First-principles data

Q: What does r²SCAN+rVV10 give for SiH3 adsorbed on bare monoclinic HfO2(-111) (coverage 0.76 per nm², intact)?
A: The surface deformation energy is 1.25 eV, the adsorbate strain energy (distortion/interaction analysis) is 0.02 eV, the adsorbate-slab interaction energy, excluding deformation energies is -2.79 eV, the non-local van der Waals contribution to the adsorption energy is -0.21 eV, the adsorption ΔZPE is 0.15 eV and the highest normal-mode wavenumber of the adsorbate in the harmonic approximation is 2232 1/cm.

Task: estimate the DFT (r2SCAN) result for an O vacancy paired with Ge substituting for Y (VO–GeY) in cubic Y2O3 (space group Ia-3, cubic) (charge -1, on the Y site with 6 O at 2.25 to 2.33 Å, atom: Y with 5 O at 2.13 to 2.38 Å, 2.4 Å from the defect).
Answer: QTAIM atomic charge of Y in the ground state 2.14 e and defect-induced change in the Bader charge on yttrium -0.06 e

Q: What does HSEsol give for Si substituting for Al paired with Mg substituting for Al (SiAl–MgAl) in alpha-Al2O3 (space group R-3c, rhombohedral) (energetically preferred configuration in each charge state) (remark: the supercell may bias an open shell's anisotropy; not checked against measurements)?
A: The change in formation energy per unit tensile biaxial strain in the (001) plane for charge state +1 with the Fermi level at the valence band maximum is 5 meV/%, the dE_f/dε for uniaxial stress ∥ [100] (ε > 0 in tension, q = +1, EF = E_VBM, min. over orientations) is 0 meV/% and the max ∂E_form/∂ε for [100] uniaxial stress, tension positive, maximum taken over orientations, charge state q = +1, εF = VBM is 5 meV/%.

Q: What does DD-PBE0 on HSE06 geometries give for B on Si's site next to interstitial Li in α-quartz SiO2 (space group P3221) (charge +1, spin 1/2, about C1 symmetry, nucleus: O with 1 Si at 1.67 Å and 1 Li at 1.90 Å, with the most spin)?
A: The isotropic hyperfine parameter a for ¹⁷O is -55.7 MHz, the A_dip(¹⁷O) (A∥ = A_iso + 2A_dip) is -137 MHz, the ¹⁷O NQCC is -16.0 MHz and the N↑ − N↓ in the atom's Voronoi cell is 0.936 electrons.

Q: What does hybrid DFT (HSE06) give for B on C's site next to Be on Si's site in 4H-SiC (space group P63mc) (4H polytype, charge 0, spin 1/2, on the hexagonal site of Si and the quasi-cubic site of C, about Cs symmetry, nucleus: Si with 3 C at 1.87 to 1.90 Å and 1 B at 1.96 Å, 1.96 Å from the atom with the most spin, mean of 2 alike) (remark: this charge is never the stable one; probably depends on the cell's size; the isotropic part lacks core polarization)?
A: The smallest-magnitude principal value of the ²⁹Si hyperfine tensor is -10.5 MHz, the ²⁹Si hyperfine parameter A2 (principal values ordered by magnitude) is 10.8 MHz and the silicon-29 hyperfine interaction along the principal axis of strongest coupling is 11.6 MHz.

Q: What does PBEsol on r²SCAN+rVV10 geometries give for a perovskite (BaTiO3)_8 cell with Sc occupying 1 and Nb occupying 1 of the Ti positions (most stable configuration found, fully relaxed, monoclinic Cm, pseudocubic a ≤ b ≤ c) (remark: not checked against measurements)?
A: The mean Born effective charge Z*aa of O is -3.02 e, the ⟨Z*bb⟩ of O is -3.02 e and the mean Born effective charge Z*cc of O is -2.86 e.

Task: estimate the r²SCAN+rVV10 result for t-HfO2(100) (space group P42/nmc) between Ta-terminated TaN(111) electrodes in short circuit (8 cation monolayers, lattice of the polar phase, pc indices, fourfold axis in the plane, pointing along the polar phase's long axis, NaCl-structure TaN pseudomorphically strained to the film, abrupt interfaces, one domain) (remark: not checked against measurements; an electrode reconstructed).
Answer: out-of-plane polarization change ΔPz from cubic fluorite to the film-center structure at zero field 2.7 μC cm⁻², mid-film electric displacement 2.7 μC cm⁻² and perpendicular strain ε⊥ at the centre of the film, measured from bulk with the same in-plane lattice 0.1 %

Task: estimate the r²SCAN on r²SCAN+rVV10 geometries result for a C atom (in C6H7; bonded to 3 H and C) of reacted Pt(MeCp)Me3 (split into C3H9Pt (on Al) and C6H7 (on Al)) on clean Al(111) (adsorbed at an areal density of 0.91/nm²) (remark: other products may be lower).
Answer: atoms-in-molecules (AIM) charge on C in the ground state 0.03 e

Task: estimate the r²SCAN-D4//ωB97X-D3(BJ) result for the gas-phase reaction Hf(N(CH3)2)3Cp + cyclo[NHSiH2NHSiH2] → Hf(NHSiH2NHSiH2(cyclo[CHCHCHCHCH]))(N(CH3)2)3 (second reactant: a molecular model of a silazane ring of two Si; surface modeled: silicon nitride) (remark: not checked against measurements; the new group bends back onto the metal, which a surface may not allow; a structure keeps a stray imaginary mode).
Answer: enthalpy change of the reaction at 298 K -20.4 kJ/mol

Q: What does binary-encounter-Bethe (BEB) theory on G0W0 levels//ωB97X-D3(BJ) give for gaseous Nb(NtBu)Cl2 (name: (tert-butylimido)dichloroniobium) (remark: not checked against measurements)?
A: The peak value of the total electron ionisation cross-section Q_ion is 25.4 Å² and the electron energy at the peak of the ionisation cross section is 71 eV.

Task: estimate the r²SCAN molecular dynamics result for the recoil ejection of SiF from the surface of H-terminated Si(110) (initially one H per surface Si) with 4.8 H atoms per nm² replaced by F (individual trajectory after a 9.502 eV surface-normal kick toward the vacuum on SiF as a whole, linked to the slab by 3 Si–Si bonds, its Si located 1.29 Å below the uppermost atom, 1.25 nm² cell at 0 K).
Answer: net rise of the SiF over the first 8.55 fs 0.52 Å, net rise of the SiF over the first 17.49 fs 1.02 Å, net rise of the SiF over the first 27.99 fs 1.53 Å, net rise of the SiF over the first 41.49 fs 2.05 Å, net rise of the SiF over the first 56.49 fs 2.52 Å and net rise of the SiF over the first 75.99 fs 3.01 Å

Q: What does transition-state theory on r²SCAN+rVV10 give for Zr/Cu(111) (single adatom, B step, triangular microfacet) (remark: this method missed its lab check on barriers; the adatom is metastable, as it's lower once it enters or rearranges the surface)?
A: The step-edge diffusion hop rate per path along the lower side of the step at 25 °C is 5.9e+08 s⁻¹, the step-edge diffusion hop rate per path along the lower side of the step at 100 °C is 3e+09 s⁻¹, the step-edge diffusion hop rate per path along the lower side of the step at 250 °C is 1.9e+10 s⁻¹ and the step-edge diffusion hop rate per path along the lower side of the step at 400 °C is 5.4e+10 s⁻¹.

Q: What does ωB97X-D3(BJ) give for the gas-phase reaction MoO(OH)2Cl2 + H2O → MoO(OH)3Cl + HCl?
A: The Mo-O bond length in the first product (bond formed by the reaction) is 1.87 Å, the Mo–O Mayer bond order in the first product (new bond) is 1.03, the Hirshfeld charge of Mo in the first product is 0.99 e, the d(H–Cl) of the new bond in the second product is 1.28 Å and the Mayer bond order between the newly bonded H and Cl atoms in the second product is 0.99.

Q: What does binary-encounter-Bethe (BEB) theory on G0W0 levels//ωB97X-D3(BJ) give for gaseous HfF3(OH) (name: trifluoro(hydroxo)hafnium) (remark: not checked against measurements)?
A: The peak value of the total electron ionisation cross-section Q_ion is 9.17 Å² and the electron energy at the peak of the ionisation cross section is 108 eV.

Task: estimate the TASK result for an O vacancy near the interface of HfO2/SiO2 on Si(001) (2.8 Å into the amorphous HfO2 from interface 3, the second interface of SiO2 with HfO2, at a site bonded to 4 Hf) (remark: one site in one model; a metastable level in HSE06; the defect moves or rebonds away from this site; a nearby site is lower; a lower state of another sort isn't counted; a lower structure may be missing; the same calculation in HSE06 missed its lab check).
Answer: +2/+1 trap level above the silicon valence band edge 0.89 eV

Task: estimate the r²SCAN+rVV10 result for a shorted parallel-plate capacitor made of (0001)-oriented WZ Al0.67Sc0.33N and (111)-oriented, titanium-terminated TiN electrodes (8 cation planes thick, ordered alloy with zigzag chains of the rarer cation, rock-salt TiN strained to fit the film, abrupt single-domain model, polarized from bottom to top, with one added N atom in the layer of cation plane 3 from the bottom, one per 55 Å², neutral cell, planes counted from the interface that the polarization points away from) (remark: not checked against measurements; the electrode is strained by up to 5.6%).
Answer: local band energy relative to EF in cation plane 1, with the defect minus without 0.09 eV, local band energy relative to EF in cation plane 2, with the defect minus without 0.40 eV, local band energy relative to EF in cation plane 3, with the defect minus without 0.69 eV, local band energy relative to EF in cation plane 4, with the defect minus without 0.46 eV, local band energy relative to EF in cation plane 5, with the defect minus without 0.42 eV and local band energy relative to EF in cation plane 6, with the defect minus without 0.29 eV

Q: What does r²SCAN+rVV10 give for a slab model of the orthorhombic Pca21 HfO2 (100) surface (free-standing, 6 cation layers) (polar axis: c, supercell: 1×2 (51 Å²), surfaces: bare, defects per supercell: 1 Be_Hf + 1 V_O, dopant position: outermost cation layer) (remark: not checked against measurements; the doped film is only metastable)?
A: The mean bond-vector displacement upon doping in cation plane 1 from the face nearest the dopants is 0.60 Å, the mean bond-vector displacement upon doping in cation plane 2 from the face nearest the dopants is 0.17 Å, the mean bond-vector displacement upon doping in cation plane 3 from the face nearest the dopants is 0.03 Å, the mean bond-vector displacement upon doping in cation plane 4 from the face nearest the dopants is 0.01 Å, the mean bond-vector displacement upon doping in cation plane 5 from the face nearest the dopants is 0.01 Å and the mean bond-vector displacement upon doping in cation plane 6 from the face nearest the dopants is 0.00 Å.

Task: estimate the hybrid DFT (HSE06) result for a near-interface Ge vacancy in SiO2/Si0.75Ge0.25(110) (Si0.75Ge0.25 pseudomorphic to Si) (distance from interface 2 into Si0.75Ge0.25 = 4.6 Å, 4 bonds to Si) (remark: one site in one model; the defect moves or rebonds away from this site; this method missed its lab check).
Answer: (+1/-2) charge transition level above the VBM of Si0.75Ge0.25 0.38 eV, CTL (+1/-2) depth below the Si0.75Ge0.25 CBM 0.52 eV, (+1/-2) charge transition level above the VBM of amorphous SiO2 4.24 eV and depth of the (+1/-2) defect level below the conduction band edge of amorphous SiO2 3.23 eV

Task: estimate the LAK on r²SCAN geometries result for an O atom (bonded to 2 In, 1 Ga and 1 Zn; 3.77 Å from the defect) at an O vacancy holding one H (charge -1; as H on metal; the missing O was bonded to 2 Ga; nearest metals Ga at 1.9 Å, Ga at 2.3 Å, Zn at 2.6 Å, Ga at 2.9 Å and Zn at 3.0 Å) in amorphous In-Ga-Zn oxide (In:Ga:Zn = 1:4:1) (remark: such values missed their lab check; a learned potential made the glass; metals trap two of the electrons, and in HSE06 such forms are almost never as stable as charge +1).
Answer: NQCC C_Q for ¹⁷O -2.73 MHz

Task: estimate the r²SCAN+rVV10 on rescaled r²SCAN geometries result for vacancy-trapped helium in Pd (space group Fm-3m, cubic) (remark: not checked against measurements; run without spin, though r2SCAN would give the crystal moments).
Answer: common logarithm of the vacancy content per matrix atom that puts half of the He in He–vacancy complexes at 100 °C -36.2, common logarithm of the vacancy content per matrix atom that puts half of the He in He–vacancy complexes at 400 °C -19.6 and common logarithm of the vacancy content per matrix atom that puts half of the He in He–vacancy complexes at 800 °C -11.9

Q: What does DFT (r2SCAN) give for a freestanding 1.11-nm-thick (001)-oriented thin film of NiSi (space group Pnma, orthorhombic) (atomic layers: 16, termination: Si on Ni (both surfaces), as-cut outer layer spacing: 0.59 Å, adsorbate: H (ordered, top surface), coverage: 5.9 atoms/nm², temperature: 300 K, current direction: [100]) (remark: not checked against measurements)?
A: The ballistic conductance per unit width is 5.27 G₀/nm, the area-specific ballistic conductance G_bal/A is 0.366 ×10¹⁵ S/m², the Sharvin conductance per unit area relative to the bulk value is 0.566, the (σ/τ)/(σ/τ)_bulk at equal constant τ is 0.303 and the G_bal/G_bal,clean along the same crystal direction is 0.827.

Task: estimate the optB88-vdW//rev-vdW-DF2 result for the reaction Al(C2H5)3* → Al(C2H5)2* + C2H5* on Al/Ni-terminated NiAl(110) precovered with 3.0 Me-amd per nm² (1.64 nm² cell, Me-amd: N,N'-dimethylacetamidinate) (remark: the same calculation in rev-vdW-DF2 missed its lab check on clean surfaces' barriers; the barrier may be too high, as the path starts above the reactants' lowest state; it binds differently on the clean surface; the clean surface's cell may differ in width).
Answer: ETS(covered) − ETS(clean), both relative to the gas phase 2.10 eV

Q: What does RPBE give for a lone Hf ad-atom on Re(0001) (remark: the same calculation in r2SCAN+rVV10 missed its lab check on metal adatoms)?
A: The energy change on adsorbing an isolated atom on the surface (negative if bound) is -5.960 eV.

Q: What does r²SCAN on r²SCAN+rVV10 geometries give for one triplet O2 molecule in glassy Zr2Al2O7 (at one cell's bottleneck, in a ring of 4 Al, 3 Zr and 7 O atoms, centred 1.49 Å from the nearest atom of the undisturbed glass, closest contact O to Al 2.04 Å) (remark: not checked against measurements; a learned potential made the glass; bonds of the glass change; the search can miss sites where the gas takes an electron or reacts; for the intact gas, which may also react with the glass; the gas is partly an ion, which semilocal DFT favours; a lower path may be missing)?
A: The percolation barrier for permeation through the glass, measured from the free gas is 4.69 eV and the Ea for diffusion (highest transition state on the easiest route through the glass vs. the most stable site) is 3.76 eV.

Q: What does r²SCAN+rVV10 give for Nb/1H-MoSe2 monolayer with one upper-face Se monovacancy (one Nb atom, no substrate) (deposited from above, final relaxed position, 80 atoms in the periodic sheet)?
A: The highest occupied molecular orbital (HOMO) energy with respect to the vacuum on the atom's side of the sheet is -4.52 eV and the LUMO energy relative to the vacuum level on the atom's side is -3.88 eV.

Q: What does DFT (PBEsol) give for wurtzite-structure AlN containing 16.7 at.% magnesium and 16.7 at.% silicon relative to total cations ((0001)-oriented film at -1% epitaxial strain, biaxial, one Al32Mg8Si8N48 special quasirandom structure, uniform switching through the hexagonal layered (h-BN-type) phase) (remark: not checked against measurements)?
A: The switching barrier Eb is 466.6 meV per formula unit, the relative energy of the reversed state (initial state = 0, dopants not redistributed) is 0.7 meV per formula unit and the Psp (half the switching charge along c) is 138.3 μC cm⁻².

Q: What does DFT-LDA give for rock-salt CaO with 4 Zn for Ca in 16 formula units (one quasi-random cell, stress-free, space group Cm, pseudocubic axes a ≤ b ≤ c) (remark: the same calculation in PBEsol on the r2SCAN+rVV10 structure missed its lab check; functionals give different space groups)?
A: The optical dielectric constant along the a axis is 4.21, the ε∞ (E ∥ b) is 4.21 and the optical-frequency dielectric constant for E ∥ c is 4.19.

Task: estimate the PBEsol ΔSCF on r²SCAN+rVV10 geometries result for an O atom (bonded to C, and to Ti of the surface) of intact adsorbed COS on TiSi2(001) (Strukturbericht C54, clean surface) (adsorbed at an areal density of 0.64/nm²) (remark: its lab check passed, but had no case like this; the thin slab distorts; the surface is metastable, as it has a lower form; partly dissociated, with a bond stretched by over 18%).
Answer: binding energy of the O 1s photoemission line (zero at the Fermi level, calibrated using one measured line) 531.01 eV

Q: What does r²SCAN+rVV10//rev-vdW-DF2 give for the reaction HfCp2N* + H* → HfCpN* + CpH* on Hf/N-terminated HfN(100) (remark: this method puts whole depositions too far uphill; an adsorbate's ring lies on the surface, and has nearly left its metal)?
A: The reaction energy with each species adsorbed separately is 0.71 eV.

Task: estimate the r²SCAN+rVV10//rev-vdW-DF2 result for the reaction Ir(C2H4)2(acac)* → Ir(C2H4)2* + acac* on Ir(211) precovered with 4.4 Al per nm² (1.82 nm² cell, acac: acetylacetonate) (remark: the same calculation in rev-vdW-DF2 missed its lab check on clean surfaces' barriers; the barrier may be far too high, as the path may not begin at the reactant's lowest pose; no saddle was found on the path).
Answer: top of the proposed energy profile, with the gas-phase reactant as the zero of energy -3.69 eV

Q: What does DFT (r2SCAN) give for a single Ni atom inserted into an amorphous SiCN:H network with 21 at.% H (net charge +2, Fermi energy at midgap, cell average over ground-state sites) (remark: not checked against measurements; the glass is a bond-switching model; the guest binds to a flaw of the glass in some cells; the glass settled further in some cells)?
A: The solution energy with respect to elemental bulk Ni is 2.07 eV and the formation energy with μ_Ni set to the energy of an isolated Ni atom is -2.52 eV.

Task: estimate the HSE06 (partly with r²SCAN force constants) + T-matrix and Boltzmann transport result for Au on In's site in bixbyite In2O3 (space group Ia-3) (S6-symmetric In site, neutral, 1e20 defects/cm³) (remark: the same calculation in r2SCAN missed its lab check).
Answer: mean phonon-defect scattering rate at 0.5 THz (mass perturbation only) 0.0077 ns⁻¹, mean phonon-defect scattering rate at 1 THz (mass perturbation only) 0.14 ns⁻¹, mean phonon-defect scattering rate at 1.5 THz (mass perturbation only) 0.91 ns⁻¹, mean phonon-defect scattering rate at 2 THz (mass perturbation only) 5.1 ns⁻¹, mean phonon-defect scattering rate at 3 THz (mass perturbation only) 37 ns⁻¹ and mean phonon-defect scattering rate at 4 THz (mass perturbation only) 27 ns⁻¹